Calculations on Re substituting for Y in YB6 in Pm-3m (1 in 8) with HSE yield a density of states within about 0.4 eV of the Fermi level of 0.097 states/eV per atom.
With GGA-PBEsol, we obtain for orthorhombic Pd-Au-Al compound PdAuAl$_2$ in Pmn2$_1$ a density of states within about 0.4 eV of the Fermi level of 0.252 states/eV per atom.
With SOGGA, we obtain for a neutral vacancy on the W sublattice (V$_{\mathrm{W}}$) (site 1 of 3) in orthorhombic Ta-W-Ru compound Ta$_6$W$_5$Ru in Immm (24-site supercell) a density of states within about 0.4 eV of the Fermi level of 0.682 states/eV per atom.
With rVV10, we obtain for neutral antisite Al on the Ni sublattice (Al$_{\mathrm{Ni}}$) in tetragonal Ni-Cu-Al compound NiCu$_2$Al in I$\bar{4}$m2 (32-site supercell) a density of states within about 0.4 eV of the Fermi level of 0.399 states/eV per atom.
With HSE, we obtain for Ba replacing Sr (Ba$_{\mathrm{Sr}}$) in tetragonal Sr-Zn-Al compound SrZn$_2$Al$_6$ in P4/mmm (sublattice concentration 1/4) (remark: doubtful) a density of states within about 0.4 eV of the Fermi level of 0.357 states/eV per atom.
Calculations on orthorhombic Au-In compound Au$_5$In$_3$ in Cmcm with vdW-DF-cx yield a density of states within about 0.4 eV of the Fermi level of 0.324 states/eV per atom.
Calculations on tetragonal hafnium zirconium niobium nitride (HfZr$_3$NbN$_5$) in I4mm with r2SCAN+D3(BJ)+SOC yield a density of states within about 0.4 eV of the Fermi level of 0.344 states/eV per atom.
With HSE, we obtain for PdPtPTe3 in C2/m a density of states within about 0.4 eV of the Fermi level of 0.286 states/eV per atom.
With HSE, we obtain for HfRhSi in Pnma a density of states within about 0.4 eV of the Fermi level of 0.488 states/eV per atom.
Calculations on Mn replacing Fe (Mn$_{\mathrm{Fe}}$) in hexagonal Nb-Fe-Ga compound Nb$_2$FeGa$_3$ in P6$_3$/mmc (sublattice concentration 1/6) with GGA-PBEsol (remark: doubtful) yield a density of states within about 0.4 eV of the Fermi level of 0.633 states/eV per atom, a spin polarisation near the Fermi level of -12.36 %, a net spin moment of the cell of 5.452 μB and a largest spin moment on one atom of 1.959 μB.
With GGA-PBEsol, we obtain for Zr replacing Mg (Zr$_{\mathrm{Mg}}$) in AlB2-type MgB$_2$ (x_Zr = 12.5%) a density of states within about 0.4 eV of the Fermi level of 0.217 states/eV per atom.
Calculations on triclinic V$_8$Ti$_2$GeSi$_5$ in P1 with r2SCAN+SOC yield a density of states within about 0.4 eV of the Fermi level of 0.751 states/eV per atom.